Computed values

crystal & symmetry & case & functional & remark & surface energy [J/m2] \\
\hline
Sr2La2Mg2TaSbO12 & P2_1 & (011) slab & DFT-r2SCAN & - & 1.4 \\
Y2Ti2Si2O11 & P2_1/c & (100) slab & DFT-r2SCAN & may be polar & 1.1 \\
Ni3Ru2Al6 & Immm & (112) slab, treated as non-magnetic & DFT-r2SCAN & - & 2.1 \\
Cd5ZnO6 & C2/m & (131) slab & DFT-r2SCAN & - & 0.7 \\
Rb8AuMo8Sb7O48 & C2 & (021) slab & DFT-r2SCAN & perhaps lowered by a distortion & 0.8 \\
Ti2Co3Si & P6_3/mmc & (10-11) slab & DFT-r2SCAN & - & 2.5 \\
Zr4TiGe3 & I4/mcm & (411) slab & DFT-r2SCAN & - & 1.9 \\
(NH4)2CsAgZn4F12 & Pm & (001) slab & DFT-r2SCAN & - & 0.4 \\
NaLiTlMgSbSe4 & R3m & (11-20) slab & DFT-r2SCAN & - & 0.4 \\
PtZn3 & Pm-3n & (100) surface & DFT-r2SCAN & - & 1.3 \\
InAlTe2 & C2/c & (110) surface & r²SCAN+rVV10 & perhaps lowered by a distortion & 0.3 \\
GaAl3Te5 & R32 & (10-10) slab & r²SCAN+rVV10 & - & 0.3 \\